Simulation summary

Within DFT-r2SCAN, Ti3Ta2C4 (P-3m1) is found to have a shear modulus of 187 GPa and a Young's modulus of 453 GPa. Within DFT-r2SCAN, the (100) surface of LiH (Fm-3m) is found to have a surface energy of 0.4 J/m². Within DFT-r2SCAN, Zn4MgO5 (Cmc2_1) is found to have an electronic permittivity of 3.89, a lowest optical vibration at Γ of 101 cm⁻¹, a highest vibration at Γ, with the longitudinal shift of 634 cm⁻¹ and a mean frequency of the polar vibrations of 396 cm⁻¹. Within r²SCANh, PbTl4Te3 (I4/mcm) is found to have a formation energy of -0.4 eV per atom. Within DFT (LDA), Co2SrGe2 (I4/mmm) is found to have a formation energy of -0.5 eV per atom. Within DFT-r2SCAN, GaMnCuS3 (Cm) is found to have a formation energy of -0.8 eV per atom. Within Boltzmann transport at a constant relaxation time (r²SCAN's bands fitted to HSE06's, with spin-orbit coupling), InBi3Te6 (R3m) (temperature: 300, bands: hse06) is found to have a Seebeck coefficient without doping at 300 K of -30 μV/K. Within DFT (LDA), InSb2Te (P4/mmm) is found to have a bulk modulus of 60 GPa. Within r²SCAN+U, Ni3(AsO4)2 (Cmce) (remark: the magnetic order is undecided) is found to have a largest atomic moment of 1.71 μB, a magnetisation of 0.17 T and a lead of parallel spins over the best other order of -4 meV per magnetic atom. Within DFT-r2SCAN, the (101) surface of Ga2Y4O (I4/mmm) is found to have a work function of 2.6 eV. AlIn2P3 (I-4m2) was studied in a calculation of effective masses (r²SCAN on HSE06's structure, without spin-orbit coupling), where its distance from the electrons' edge to the other spin's equals 0.00 eV, its electrons' distance to the next band at their edge equals 0.43 eV, its holes' least distance to the next band, among the states near their edge equals 0.00 eV, its hole mass in the lightest direction equals 0.42 mₑ, its hole mass in the heaviest direction equals 0.56 mₑ and its distance from the holes' edge to the other spin's equals 0.00 eV. Within Boltzmann equation in the hybrid HSE06, V3Ca2O8 (C2/m) (temperature: 300) (remark: without scattering by spins, k-mesh untested) is found to have a mean lattice thermal conductivity at 300 K by the Boltzmann equation in HSE06 of 5.12 W/(m K), a lattice thermal conductivity in its worst direction at 300 K by the Boltzmann equation in HSE06 of 4.72 W/(m K) and a ratio of the best direction's lattice thermal conductivity to the worst's at 300 K by the Boltzmann equation in HSE06 of 1.21. Sc2SiSe (R-3m) was studied in r²SCAN, with independent particles, where its film's extinction coefficient k at 193 nm equals 1.90 and its film's refractive index n at 193 nm equals 1.62. Within DFT-r2SCAN, defect chalcopyrite In2ZnTe4 is found to have a density of 5.56 g/cm³, an energy above competing phases of -16 meV/atom and a cohesive energy of 2.70 eV/atom. When it is measured, the density is 5.83 g/cm³ (defect chalcopyrite). CdMg2Te3 (Cmc2_1) was studied in r²SCAN with the gap of HSE06, with independent particles, where its highest principal long-wave refractive index equals 2.39 and its energy of the single oscillator that stands for its dispersion equals 5.3 eV. Within DFT-r2SCAN, Mo2BC (Cmcm) is found to have a volume of 10 Å³ per atom.